DFT results

In experiments on Cu3TlS2 (C2/m), the formation enthalpy is -145.8 kJ/mol (298 K, EMF). According to r2SCAN+rVV10, Cu3TlS2 (C2/m) has a formation energy per atom of -0.33 eV/atom.
According to HSE06+BSE, MgCsSbCl6 (P312) has an Eb (lowest direct exciton) of 1.129 eV, an excitation energy of the lowest-lying bright excitonic state of 3.298 eV and a 589 nm refractive index with excitonic contributions included of 2.013.